{"formula": "Ga₅P₂As₃", "sg": "R3m, #160", "xc": "GGA-PBEsol", "E_form [eV atom⁻¹]": -0.34}